{"compound": "VS2N3Cl2", "space_group": "P-1", "system": "neutral missing N atom (next to 1 S and 1 V), supercell size: 32 atoms", "method": "r2SCAN+D3(BJ)", "average outward movement of the atoms coordinating the defect site [Å]": -0.273, "maximum change in position of a host atom [Å]": 0.758}
{"compound": "AuSrSi", "space_group": "P-6m2", "system": "Pb replacing Si, 1 out of 8", "method": "PBEsol+SOC", "near-Fermi-level density of states (DOS, window half-width ≈ 0.4 eV) [states/eV per atom]": 0.521}
{"compound": "Pd5Si", "space_group": "Cmcm", "system": "neutral missing Pd atom (next to 11 Pd and 1 Si), silicon-rich, 36 atoms/cell", "method": "DFT (r2SCAN)", "formation energy E_f [eV]": 0.51}
{"compound": "Ni5PtMn2", "space_group": "Pbam", "system": "neutral missing Pt atom, supercell size: 32 atoms, reference: pure elements", "method": "DFT (r2SCAN)", "formation energy E_f [eV]": 2.76}
{"compound": "TaLaBa2O6", "space_group": "R-3", "system": "Fe replacing Ta, 1 out of 4", "method": "DFT (PBEsol)", "net μ_spin per cell [μ_B]": 3, "max. atomic spin moment ms [μ_B]": 2.343}
{"compound": "SnMn2F6", "space_group": "P-31m", "method": "DFT-LDA", "remark": "doubtful: it includes the strain energy of another functional's geometry", "enthalpy of formation [eV per atom]": -2.38}
{"compound": "zirconium diselenide", "space_group": "R-3m", "system": "atomically thin sheet, 1L", "method": "r2SCAN+D3(BJ)", "cleaving energy [J/m^2]": 0.32}
{"compound": "AgAuZr2", "space_group": "P4mm", "system": "(110) surface plane, 7.4-Å-thick slab", "method": "r2SCAN+SOC", "near-Fermi-level density of states (DOS, window half-width ≈ 0.2 eV) [states/eV per atom]": 0.800}
{"compound": "Al2PBi", "space_group": "I-42d", "method": "hybrid DFT (HSE06)", "enthalpy of formation [eV per atom]": -0.33}
{"compound": "Li4Mg2SiGe", "space_group": "Cmm2", "method": "r2SCAN0", "remark": "doubtful", "computed max. energy gap near EF [eV]": 1.090, "computed ε(lowest unoccupied) − ε(highest occupied) [eV]": 1.090}
{"compound": "AuLaAsH", "space_group": "P3m1", "system": "(11-20) surface plane, 13.0-Å-thick slab", "method": "DFT (PBEsol)", "remark": "doubtful: the gap is so narrow that the bands may be crossed or inverted", "computed energy gap [eV]": 0.06}
{"compound": "Al2Nb2Ti3C3", "space_group": "R3m", "system": "neutral missing C atom (site 2 of 3), supercell size: 40 atoms", "method": "DFT (r2SCAN)", "near-Fermi-level density of states (DOS, window half-width ≈ 0.4 eV) [states/eV per atom]": 0.394}
{"compound": "cubic yttrium(III) oxide", "system": "Sn replacing Y (site 1 of 2), 1 out of 16", "method": "DFT (PBEsol)", "net μ_spin per cell [μ_B]": 0.926, "max. atomic spin moment ms [μ_B]": 0.201}
{"compound": "TiSc5As6", "space_group": "C2/m", "method": "DFT (PBEsol)", "remark": "without LO-TO splitting", "top zone-centre optical mode [cm-1]": 281}
{"compound": "Pb4Mg3S7", "space_group": "R-3m", "system": "neutral missing S atom (site 2 of 4), supercell size: 42 atoms", "method": "DFT (PBEsol)", "near-Fermi-level density of states (DOS, window half-width ≈ 0.4 eV) [states/eV per atom]": 0.078}
{"compound": "Pt2ScY", "space_group": "Fm-3m", "system": "(110) surface plane, 7.1-Å-thick slab", "method": "DFT (r2SCAN)", "near-Fermi-level density of states (DOS, window half-width ≈ 0.2 eV) [states/eV per atom]": 0.659}
{"compound": "Ta2VHf2C5", "space_group": "Cm", "method": "DFT (r2SCAN)", "mean atomic volume [Å³/atom]": 11.2}
{"compound": "ordered Sn0.75Ge0.25O2", "space_group": "Immm", "system": "(010) surface plane, 9.9-Å-thick slab", "method": "DFT-LDA", "remark": "doubtful: it includes the strain energy of another functional's geometry", "surface energy per unit area [J/m^2]": 1.48}
{"compound": "ordered Ga0.6Al0.4P0.8Sb0.2", "space_group": "R3m", "system": "(11-20) surface plane, 3.9-Å-thick slab", "method": "r2SCAN+SOC", "computed energy gap [eV]": 2.11}
{"compound": "Al2GaPAs2", "space_group": "Immm", "system": "(001) surface plane, 17.0-Å-thick slab", "method": "v2-sregTM", "E_vac − EF [eV]": 4.72}
{"compound": "ordered Sc4Se1.5S1.5", "space_group": "C2/m", "method": "DFT (r2SCAN)", "enthalpy of formation [eV per atom]": -1.65}
{"compound": "AgSe2O5", "space_group": "P-1", "system": "neutral missing O atom (site 5 of 5), supercell size: 32 atoms", "method": "TM", "computed max. energy gap near EF [eV]": 1.580, "computed ε(lowest unoccupied) − ε(highest occupied) [eV]": 0.034}
{"compound": "PtRh2Ir", "space_group": "R-3m", "system": "(11-20) surface plane, 6.8-Å-thick slab", "method": "r2SCAN+SOC", "E_vac − EF [eV]": 4.75}
{"compound": "Ru3WSi2", "space_group": "P4/mmm", "system": "(110) surface plane, 8.1-Å-thick slab", "method": "rev-vdW-DF2", "remark": "doubtful: it includes the strain energy of another functional's geometry", "surface energy per unit area [J/m^2]": 2.51}